{"compound": "Cd3H4O5", "space_group": "P-3m1, No. 164", "method": "MACE-MPA-0+D3(BJ) (machine-learned potential)", "shear modulus (Hill average) [GPa]": 13.06, "Young's modulus (Hill average) [GPa]": 35.06, "elastic constant C11 [GPa]": 99.56, "elastic constant C12 [GPa]": 46.56, "elastic constant C13 [GPa]": 9.63, "elastic constant C33 [GPa]": 45.17}